- gaseous BrNO⁻, doublet, in loosely held pieces, anion of: nitrosyl bromide: ωB97X-D3(BJ) harmonic frequency 1 of 3 (lowest to highest) 79 1/cm, harmonic frequency 2 of 3 (lowest to highest) 166 1/cm, harmonic frequency 3 of 3 (lowest to highest) 1962 1/cm
- bare AlN(10-10), band of the Mo-Cl stretch of Cl bonded to Mo (mixed with the motion of the slab's own bonds; one mode per cell) at the reacting site after the step MoO2Cl2 → MoO2Cl* + Cl*, 0.9 nm² per periodic cell: r2SCAN+rVV10 (remark: the product may have lower forms; less sure, as it couples to atoms that were held) harmonic frequency ω 417 1/cm
- gaseous MnOCl2, name: dichlorooxomanganese: ωB97X-D3(BJ) harmonic frequency 1 of 6 (lowest to highest) 114 1/cm, harmonic frequency 2 of 6 (lowest to highest) 119 1/cm, harmonic frequency 3 of 6 (lowest to highest) 224 1/cm, harmonic frequency 4 of 6 (lowest to highest) 405 1/cm, harmonic frequency 5 of 6 (lowest to highest) 517 1/cm, harmonic frequency 6 of 6 (lowest to highest) 976 1/cm
- β-Si3N4, complex of a substitutional titanium impurity at the silicon site and a hydrogen interstitial, charge 0, Cs symmetry, local vibrational mode: the highest of 3, mainly a stretch of N-H: HSE06 at r2SCAN's lattice harmonic frequency ω 3361 1/cm
- fluorinated rutile GeO2(110), with 5.6 terminal F and 5.6 bridging F per nm², band of the Ge-F stretch of F bonded to Ge (6 modes per cell), 1.1 nm² per periodic cell: rev-vdW-DF2 (remark: such values missed their lab check in r2SCAN+rVV10) harmonic vibrational frequency (intensity-weighted average) 706 1/cm
- gaseous SeBr3⁻, singlet, anion of: selenium tribromide: ωB97X-D3(BJ) harmonic frequency 1 of 6 (lowest to highest) 69 1/cm, harmonic frequency 2 of 6 (lowest to highest) 96 1/cm, harmonic frequency 3 of 6 (lowest to highest) 100 1/cm, harmonic frequency 4 of 6 (lowest to highest) 166 1/cm, harmonic frequency 5 of 6 (lowest to highest) 169 1/cm, harmonic frequency 6 of 6 (lowest to highest) 314 1/cm
- α-quartz SiO2 (space group P3221), complex of a substitutional boron impurity at the silicon site and a substitutional carbon impurity at the oxygen site, charge +1, C1 symmetry, local vibrational mode: the 2nd highest of 4: PBEsol at r2SCAN's lattice (remark: its lab check passed, but had no case like this) harmonic frequency ω 1451 1/cm
- bare silicon (001) surface with a 2×1 reconstruction, band of the rock of AsH2 bonded to Si (one mode per cell) at the reacting site after the step AsH3(g) → AsH2* + H* (at neighbouring atoms of two dimers in one row (bare Si and bare Ge)), 2.4 nm² per periodic cell: rev-vdW-DF2 (remark: the product may have lower forms) harmonic frequency ω 604 1/cm
- diamond(100)-(2×1), with one H on each dimer atom, band of the bend of CH bonded to three C (the higher in wavenumber of 2 such; 24 modes per cell), 1.0 nm² per periodic cell: r2SCAN+rVV10 harmonic vibrational frequency (intensity-weighted average) 1237 1/cm, harmonic vibrational frequency upon H-to-D isotopic substitution 1023 1/cm
- gallium nitride GaN, complex of a substitutional phosphorus impurity at the nitrogen site and a hydrogen interstitial, charge +1, Cs symmetry, local vibrational mode: the 4th highest of 6 found about its light atoms, in a phonon gap: r2SCAN (remark: its lab check passed, but had no case like this; the structure may be metastable in r2SCAN) harmonic frequency ω 506 1/cm, harmonic LVM frequency ω after D-for-H substitution at the defect 415 1/cm, harmonic frequency ω with nitrogen-15 substituted for one nitrogen-14 atom at a distance of 1.02 Å from the defect's hydrogen 500 1/cm
- gaseous WClBr2, name: dibromochlorotungsten: ωB97X-D3(BJ) harmonic frequency 1 of 6 (lowest to highest) 58 1/cm, harmonic frequency 2 of 6 (lowest to highest) 64 1/cm, harmonic frequency 3 of 6 (lowest to highest) 85 1/cm, harmonic frequency 4 of 6 (lowest to highest) 271 1/cm, harmonic frequency 5 of 6 (lowest to highest) 309 1/cm, harmonic frequency 6 of 6 (lowest to highest) 422 1/cm
- hydroxylated m-HfO2(-111) surface (OH coverage: 2.3 nm⁻² terminal, 2.3 nm⁻² bridging), band of the bend of OH bonded to two Hf (mixed with the skeletal bend at OH bonded to two Hf; symmetric Hf-O stretch of OH bonded to two Hf; the 5th highest in wavenumber of 5 such; 2 modes per cell) at the reacting site before the step O-H* + O-HfCl3* → (O)2HfCl2* + HCl (earlier: HfCl4 binds at O-H and loses Cl as HCl), 1.3 nm² per periodic cell: r2SCAN+rVV10 (remark: such values missed their lab check in r2SCAN+rVV10; less sure, as it couples to atoms that were held) harmonic vibrational frequency (intensity-weighted average) 490 1/cm, harmonic vibrational frequency upon H-to-D isotopic substitution 442 1/cm